formula & case & method & remark & bond dissociation energy at 0 K [eV] \\
\hline
the gas-phase dissociation YCp3 → YCp2 + Cp & - & r²SCAN-D4//ωB97X-D3(BJ) & not checked against measurements & 3.89 \\
gas-phase dissociation AlH3(NHMe2) → AlH2(NHMe2) + H & - & r²SCAN-D4//ωB97X-D3(BJ) & not checked against measurements & 3.57 \\
the gas-phase dissociation RuO2I → RuO2 + I & - & CCSD(T)//ωB97X-D3(BJ) & not checked against measurements; some of this molecule's thresholds have a large triples correction & 2.28 \\
ZrCl4(OH2)(g) dissociating to ZrCl4(g) and H2O(g) & - & B2GP-PLYP-D3(BJ)//ωB97X-D3(BJ) & not checked against measurements & 0.63 \\
reaction InHBr(g) → InBr(g) + H(g) & - & B2GP-PLYP-D3(BJ)//ωB97X-D3(BJ) & not checked against measurements & 0.66 \\
Ga(NH2)2(g) dissociating to Ga(NH2)(g) and NH2(g) & - & CCSD(T)//ωB97X-D3(BJ) & not checked against measurements & 1.62 \\
the gas-phase dissociation Ta(NEtMe)3 → Ta(NEtMe)2 + NEtMe & - & r²SCAN-D4//ωB97X-D3(BJ) & not checked against measurements & 3.44 \\
the gas-phase dissociation SiCl2(AsH3) → SiCl2 + AsH3 & - & ωB97M-V//ωB97X-D3(BJ) & not checked against measurements & 0.15 \\
reaction MoCl(CO)4(g) → Mo(CO)4(g) + Cl(g) & - & B2GP-PLYP-D3(BJ)//ωB97X-D3(BJ) & not checked against measurements & 2.97 \\
the gas-phase dissociation MoCp(CO)2 → MoCp(CO) + CO & - & r²SCAN-D4//ωB97X-D3(BJ) & not checked against measurements; a ground state's spin is unsure & 2.37 \\
reaction CBr3I(g) → CBr2I(g) + Br(g) & - & CCSD(T)//ωB97X-D3(BJ) & not checked against measurements & 2.22 \\
gas-phase dissociation MoO2(Me-amd)2 → MoO2(Me-amd) + Me-amd & Me-amd: N,N'-dimethylacetamidinato & ωB97M-V//ωB97X-D3(BJ) & not checked against measurements & 2.75 \\
the gas-phase dissociation WF5(NHtBu) → WF5 + NHtBu & - & B2GP-PLYP-D3(BJ)//ωB97X-D3(BJ) & not checked against measurements & 3.48 \\
the gas-phase dissociation Htriaz → triaz + H & parent molecule: 1,3-diisopropyltriazene, triaz: the neutral radical of the 1,3-diisopropyltriazenido ligand & r²SCAN-D4//ωB97X-D3(BJ) & not checked against measurements & 3.56 \\
reaction BeS(g) → Be(g) + S(g) & - & r²SCAN-D4//ωB97X-D3(BJ) & not checked against measurements & 3.59 \\
the gas-phase dissociation AlH3(NEtMe2) → AlH2(NEtMe2) + H & - & B2GP-PLYP-D3(BJ)//ωB97X-D3(BJ) & not checked against measurements & 3.69 \\
reaction POBr3(g) → PBr3(g) + O(g) & - & r²SCAN-D4//ωB97X-D3(BJ) & not checked against measurements & 5.19 \\
gas-phase dissociation hfac → CF3CCHC(O)CF3 + O & parent molecule: the neutral radical of the hexafluoroacetylacetonato ligand & B2GP-PLYP-D3(BJ)//ωB97X-D3(BJ) & not checked against measurements & 5.21 \\
gas-phase dissociation SnEtCl → SnCl + C2H5 & - & ωB97M-V//ωB97X-D3(BJ) & not checked against measurements & 2.15 \\
gas-phase dissociation SiMe2(NH2)2 → SiMe(NH2)2 + CH3 & - & PBE0-D3(BJ)//ωB97X-D3(BJ) & not checked against measurements & 3.80 \\
the gas-phase dissociation ScOBr → ScBr + O & - & PBE0-D3(BJ)//ωB97X-D3(BJ) & not checked against measurements; a ground state's spin is unsure & 6.92 \\
gas-phase dissociation GeH2(iBu) → GeH(iBu) + H & - & PBE0-D3(BJ)//ωB97X-D3(BJ) & not checked against measurements & 2.39 \\
the gas-phase dissociation InMe(OH2) → InMe + H2O & - & r²SCAN-D4//ωB97X-D3(BJ) & not checked against measurements & 0.26 \\
gas-phase dissociation SiH2MeCl → SiH2Cl + CH3 & - & PBE0-D3(BJ)//ωB97X-D3(BJ) & not checked against measurements & 3.74 \\